Calculated properties

r2SCAN+D4 predicts that ScPS4 [C2/m, no. 12] has a magnetic moment of 0.00 μ_B/atom. DFT-r2SCAN predicts that HfTiO [P3m1, no. 156] has a magnetic moment of 0.00 μ_B/atom. DFT-r2SCAN predicts that Ac2PdTl4In4 [P4/mmm, no. 123] has a magnetic moment of 0.00 μ_B/atom. r2SCAN+rVV10 gives Ba3SrNb2O9 [P6_3/m, no. 176] a magnetic moment of 0.00 μ_B/atom. r2SCAN+rVV10 gives Th2ReTcAl2 [Cm, no. 8] a magnetic moment of 0.00 μ_B/atom. DFT-HSE06 gives spinel CdAl2Se4 a magnetic moment of 0.00 μ_B/atom. r2SCAN+rVV10 predicts that RbRhSe2 [R-3m, no. 166] has a magnetic moment of 0.00 μ_B/atom. DFT-PBEsol predicts that SrBi2Sb [P4/mmm, no. 123] has a magnetic moment of 0.00 μ_B/atom. r2SCAN+rVV10 gives LiHg2AlCl6 [P1, no. 1] a magnetic moment of 0.00 μ_B/atom. DFT-PBEsol gives δ-AlO(OH) [Pmn2_1, no. 31] a magnetic moment of 0.00 μ_B/atom. r2SCAN+rVV10 predicts that Pd5ZnSe [P4/mmm] has a magnetic moment of 0.00 μ_B/atom. DFT-r2SCAN predicts that KCuTiTe3 [C2221] has a magnetic moment of 0.00 μ_B/atom. DFT-HSE06 gives monoclinic LiYO2 [P2_1/c, no. 14] a magnetic moment of 0.00 μ_B/atom. DFT-r2SCAN predicts that DyCrB4 [Pbam] (remark: 4f moments left out) has a magnetic moment of 0.00 μ_B/atom. DFT-r2SCAN gives NaLi2Sb [F-43m, no. 216] a magnetic moment of 0.00 μ_B/atom. DFT-r2SCAN predicts that KCO3 [P21/c] has a magnetic moment of 0.00 μ_B/atom. HSE06+D3 predicts that Cu2HgBr2 [I4/mmm, no. 139] has a magnetic moment of 0.00 μ_B/atom. DFT-HSE06 gives LuAgSe2 [P3m1, no. 156] a magnetic moment of 0.00 μ_B/atom. DFT-r2SCAN gives Ba2Au [Pnma, no. 62] a magnetic moment of 0.00 μ_B/atom. optB86b-vdW gives (HF)4(NO2F) [P1, no. 1] a magnetic moment of 0.00 μ_B/atom. DFT-r2SCAN gives CaRh2P2 [I4/mmm, no. 139] a magnetic moment of 0.00 μ_B/atom. DFT-r2SCAN gives Ga3(AsO4)(PO4)2 [I-4, no. 82] a magnetic moment of 0.00 μ_B/atom. B3LYP predicts that Na2Cr2O7 [C2/m, no. 12] has a magnetic moment of 0.00 μ_B/atom. DFT-PBE gives ThSi2-type BaGe2 a magnetic moment of 0.00 μ_B/atom.